Calculated properties

r2SCAN+rVV10 predicts that KHgBr2Cl (P21/m) has a CBM effective mass of 0.45 m_0. r2SCAN+rVV10 gives Li2PbOsCl8 (P-1) a CBM effective mass of 11.00 m_0. r2SCAN+U gives Mg2NiO3 (P-3m1) a CBM effective mass of 2.40 m_0. DFT (r2SCAN) gives K2CeW3O12 (R-3m) a CBM effective mass of 18.00 m_0. r2SCAN+rVV10 predicts that CsTbSiS4 (P212121) has a CBM effective mass of 1.60 m_0. r2SCAN+rVV10 gives RhICl2 (C2/m) a CBM effective mass of 1.80 m_0. r2SCAN+rVV10 gives Ba3ErSb3 (C2/c) a CBM effective mass of 0.45 m_0. r2SCAN+rVV10 gives K2Tl2SnCl6 (C2/m) a CBM effective mass of 0.64 m_0. DFT (r2SCAN) predicts that Y6CrGe2S14 (P1) has a CBM effective mass of 8.10 m_0. DFT (r2SCAN) predicts that LiAmTi2O6 (Pmc21) has a CBM effective mass of 9.50 m_0. r2SCAN+rVV10 predicts that C6H4N10S2Zn (C2/c) has a CBM effective mass of 3.90 m_0. r2SCAN+rVV10 predicts that C7H6O3S (P21/c) has a CBM effective mass of 9.10 m_0. r2SCAN+U predicts that Dy2Co(SO4)2(TeO3)2 (P-1) has a CBM effective mass of 49.00 m_0. DFT (r2SCAN) gives Cu2Al2Se3S (C2) a CBM effective mass of 0.19 m_0. r2SCAN+rVV10 gives RbLi2NbS4 (I-42m) a CBM effective mass of 1.70 m_0. r2SCAN+rVV10 gives UBr2Cl (Cmcm) a CBM effective mass of 0.63 m_0. r2SCAN+rVV10 predicts that C11H11N5O7 (P-1) has a CBM effective mass of 16.00 m_0. DFT (r2SCAN) predicts that K3EuSi3O8(OH)2 (Pnma) has a CBM effective mass of 14.00 m_0. DFT (r2SCAN) predicts that CuTcO4Br (P-1) has a CBM effective mass of 6.80 m_0. r2SCAN+rVV10 gives SrAg2PbBr6 (R-3) a CBM effective mass of 0.72 m_0. r2SCAN+rVV10 gives Tl2PuGeSe4 (P2/m) a CBM effective mass of 7.30 m_0. DFT (r2SCAN) gives MgB12C2 (C2/c) a CBM effective mass of 0.43 m_0. DFT (r2SCAN) gives Y2Si(PO4)2(P2O7) (P21212) a CBM effective mass of 0.56 m_0. r2SCAN+rVV10 gives AcSeI (P4/nmm) a CBM effective mass of 0.55 m_0. r2SCAN+rVV10 gives CsNBr (P-3m1) a CBM effective mass of 8.00 m_0. r2SCAN+U gives wolframite-type nickel molybdate a CBM effective mass of 2.40 m_0. DFT (r2SCAN) predicts that ZrTaO4 (I41md) has a CBM effective mass of 1.70 m_0. r2SCAN+rVV10 predicts that Rb3Mg2CdCl9 (P-3m1) has a CBM effective mass of 0.40 m_0. r2SCAN+rVV10 predicts that KAgMgBr4 (P21/m) has a CBM effective mass of 0.36 m_0. DFT (r2SCAN) gives NaBi3O2(AsO4)2 (P1) a CBM effective mass of 0.60 m_0. DFT (r2SCAN) gives TlIn3F10 (Pmma) a CBM effective mass of 1.10 m_0. DFT (r2SCAN) gives Tl3BO3 (thallium(I) orthoborate) (P63/m) a CBM effective mass of 0.39 m_0.